Hf₂In₂C [R-3m] by DFT-PBEsol -> average volume per atom 19.0 Å³ per atom
InGa₃As₂Sb₂ [Pmm2] by DFT-r2SCAN -> average volume per atom 27.2 Å³ per atom
MgAg₂SnSe₄ [I-42m], -0.75% biaxial strain in the (110) plane by PET-OMAD-S (machine-learned potential) -> average volume per atom 26.5 Å³ per atom
Mg₂CuAs₂O₈ [P-1] by DFT-PBEsol -> average volume per atom 12.0 Å³ per atom